Within r²SCAN, an O atom (bonded to 4 In; 3.21 Å from the defect) at an O vacancy holding one H (charge +1; as H on metal; the missing O was bonded to 1 In and 2 Zn; nearest metals Zn at 2.0 Å, In at 2.1 Å, Zn at 2.3 Å, Ga at 2.8 Å and Ga at 3.0 Å) in amorphous InGaZnO4 (remark: such values missed their lab check; a learned potential made the glass) is found to have a NQCC C_Q for ¹⁷O of 3.94 MHz and a η (EFG) of 0.40.